Calculated properties

Compound, Space group, System, Method, Remark, Result, measured
Pd8NiPt, Cmmm, -, PBEsol, doubtful, magnetic moment 0.3 μB per atom, -
TaRhNi4, "F-43m, #216", +0.75% biaxial strain in the (001) plane, LDA, -, mean density of states in a window of roughly ±0.2 eV centred on E_F 1.168 states/eV per atom, -
Ba2SeF2, "I4/mmm, #139", -, PBEsol, without LO-TO splitting, highest phonon wavenumber at q = 0 (without LO–TO splitting) 267 cm^-1, -
Al3NP2, "Imm2, #44", -, HSEsol, -, "calculated direct gap E_g,dir 0.995 eV", -
ordered Sc3Al0.5Ga0.5N, "Fm-3m, #225", -, r²SCAN, -, formation enthalpy -1.3 eV per atom, -
LaMg, "Cmcm, #63", on the lattice of LaIn, LAK, -, calculated energy gap 0.0 eV, "unstrained LaMg (Pm-3m): band gap 0 eV (a metal, no gap)"
KRhSe2, R3m, -, PET-OMat-S (machine-learned potential), -, formation enthalpy -0.7 eV per atom, -
LiCaCoH6, F-43m, +2% biaxial strain in the (110) plane, LDA, -, E(ε) − E(0) 1.872 meV per atom; average of the two in-plane principal stresses (tension taken as positive) 2.017 GPa, -